When Hf3CN2 [P-3m1, No. 164] is calculated with r2SCAN meta-GGA, the mean Bader basin volume (Hf) is 11.1 Å³, the mean Bader basin volume (C) is 13.4 Å³ and the mean Bader basin volume (N) is 12.4 Å³.
When Cd3Tl2Sb3 [C2/m] is calculated with r2SCAN+rVV10, the formation energy is -0.10 eV/atom.
We ran r2SCAN meta-GGA on BaBi2Al4O12 [I4/m, No. 87] and found that its energy above hull is 11 meV/atom, its cohesive energy is 5.34 eV/atom, its density is 6.27 g/cm³ and its formation energy with spin-orbit coupling is -2.398 eV/atom.
We ran r2SCAN+U on MnFeO(BO3) [Pnma, No. 62] and found that its field gradient Vzz (Mn) is 2.19 ×10²¹ V/m², its field gradient's asymmetry (Mn) is 0.32, its quadrupole coupling size (Mn) is 17.5 MHz, its highest NQR line (Mn) is 5.15 MHz, its field gradient Vzz (Fe) is 5.16 ×10²¹ V/m² and its field gradient's asymmetry (Fe) is 0.40.
We ran r2SCAN meta-GGA on LiPaO3 [Pnma, No. 62] and found that its electron effective mass is 9.60 m_e.
When CaSiN2 [Pna21, No. 33] is calculated with r2SCAN meta-GGA, the mean Bader basin volume (Ca) is 12.4 Å³, the mean Bader basin volume (Si) is 3.3 Å³ and the mean Bader basin volume (N) is 16.9 Å³.
When MnSnSbO6 [C2/c, No. 15] is calculated with r2SCAN+U, the magnetic moment is 0.44 μB/atom.
We ran r2SCAN meta-GGA on YBiO3 [C2/c, No. 15] and found that its mean Bader charge (Y) is 2.25 e, its mean Bader charge (Bi) is 1.81 e and its mean Bader charge (O) is -1.35 e.
When NaTlW2O8 [P2/c] is calculated with r2SCAN meta-GGA, the energy above hull is 0.0 meV/atom, the cohesive energy is 5.52 eV/atom, the density is 7.86 g/cm³ and the formation energy with spin-orbit coupling is -2.014 eV/atom.
We ran HSE06 hybrid DFT on MnWO4 [C2/c, No. 15] and found that its calculated band gap is 3.28 eV.
When MnFe5 [Cmmm, No. 65] is calculated with r2SCAN meta-GGA, the site moments (Mn) is 3.41 μB.
When Zr5Te8 [C2/m] is calculated with r2SCAN+rVV10, the volume is 29.1 Å³/atom.
When BiSb2Se4 [Cmcm] is calculated with r2SCAN+rVV10, the mean Bader charge (Bi) is 0.95 e, the mean Bader charge (Sb) is 0.93 e and the mean Bader charge (Se) is -0.70 e.
When Y2Co2Sn [C2/c, No. 15] is calculated with r2SCAN meta-GGA, the sizes of spin moments (with spin-orbit coupling, Co) is 1.48 μB.
When FrEuMo2O8 [P-3m1] is calculated with r2SCAN+U, the field gradient Vzz (Fr) is -8.49 ×10²¹ V/m², the field gradient's asymmetry (Fr) is 0.15, the field gradient Vzz (Mo) is 1.08 ×10²¹ V/m², the field gradient's asymmetry (Mo) is 0.15, the quadrupole coupling size (Mo) is 0.576 MHz and the highest NQR line (Mo) is 0.172 MHz.
When Mg2Pd6Au [P42/mnm, No. 136] is calculated with r2SCAN meta-GGA, the plasma frequency is 3.57 eV, the rms Fermi velocity is 4.08 ×10⁵ m/s, the resistivity times mean free path is 20.2 ×10⁻¹⁶ Ω m², the lowest plasma frequency is 2.61 eV, the highest plasma frequency is 3.97 eV and the resistivity times mean free path along best axis is 17.3 ×10⁻¹⁶ Ω m².
When YCoRuB2 [I-4m2] is calculated with r2SCAN meta-GGA, the field gradient Vzz (Y) is -11.5 ×10²¹ V/m², the field gradient's asymmetry (Y) is 0.00, the field gradient Vzz (Co) is 3.92 ×10²¹ V/m², the field gradient's asymmetry (Co) is 0.00, the quadrupole coupling size (Co) is 39.8 MHz and the highest NQR line (Co) is 8.53 MHz.
We ran r2SCAN+rVV10 on Y6Bi5Sb [C2/m] and found that its resistivity times mean free path along worst axis is 75.3 ×10⁻¹⁶ Ω m².
We ran r2SCAN+rVV10 on CsTlGa2I8 [P-3, No. 147] and found that its electrons per atom (filled shells, Cs 5p) is 6.0, its band centre from the valence band top (filled shells, Cs 5p) is -7.62 eV, its electrons per atom (filled shells, Tl 6s) is 2.0, its band centre from the valence band top (filled shells, Tl 6s) is -3.76 eV, its electrons per atom (filled shells, Tl 6p) is 1.0 and its electrons per atom (filled shells, Ga 4s) is 1.1.
We ran r2SCAN+U on CeNiF6 [Fm-3m, No. 225] and found that its energy above hull is 50 meV/atom and its density is 3.62 g/cm³.
When Rb3Bi2USe6 [C2/m, No. 12] is calculated with r2SCAN+rVV10, the calculated least direct gap is 0.35 eV and the calculated band gap with spin-orbit coupling is 0.00 eV.
When La3Pt2Ga3 [Cmcm, No. 63] is calculated with r2SCAN meta-GGA, the formation energy is -0.99 eV/atom.
When K2CaHfSe4 [P2/m, No. 10] is calculated with r2SCAN+rVV10, the electron mass (along b) is 0.23 m_e, the electron mass (along [101]) is 1.3 m_e and the electron mass (at 5° from [10−1]) is 11 m_e.
We ran r2SCAN+rVV10 on SbF5 [C2/c, No. 15] and found that its distance to the next valence band is 0.00 eV.